DFT-LDA predicts that neutral antisite As on the Ti sublattice (As_Ti) in a sheet of Ti2SiAsTe2 (calculated in a cell of 24 atoms) (remark: doubtful) has an electron work function of 4.76 eV.

r2SCAN meta-GGA gives a free-standing 2D crystal of GeSeTe (P21/m) (2 layers thick) an electron work function of 4.57 eV.

r2SCAN meta-GGA gives a (100)-oriented surface of Pd8SbSe2 (C2/m) (13.9-Å-thick slab) an electron work function of 4.75 eV.

GGA-PBEsol predicts that a (11-20)-oriented surface of BiYLaTe (R3m) (4.5-Å-thick slab) has an electron work function of 3.20 eV.